[DFT-r2SCAN] orthorhombic CdHg2STe2 in Cmc2_1, (100) face, 13.3 Å film: conduction band minimum below the vacuum level = 4.41 eV
[TM] monoclinic AsCa2GaGe in P2_1/m, (010) face, 8.3 Å film: conduction band minimum below the vacuum level = 3.61 eV
[MS-B86bl] monoclinic Pt3S2Se6Sn in Pm, atomically thin sheet, 2 layers (remark: doubtful): conduction band minimum below the vacuum level = 4.63 eV
[SOGGA] CdZnTe2 in Pmc21, (110) surface, 7.7 Å film: conduction band minimum below the vacuum level = 3.59 eV
[DFT (LDA)] rhombohedral PS3Zn in R-3, atomically thin sheet, 4 layers: conduction band minimum below the vacuum level = 4.23 eV
[MVS] B4CO4, (110) slab, about 12 Å thick (on the ordered crystal's own axes), with Se for the outermost O: conduction band minimum below the vacuum level = 3.68 eV
[HSE12s] monoclinic GaI2 in C2, (100) face, 12.4 Å film: conduction band minimum below the vacuum level = 3.61 eV
[DFT-HSE06] tetragonal GeO4Zr in I4_1/a, (101) face, 13.3 Å film: conduction band minimum below the vacuum level = 1.93 eV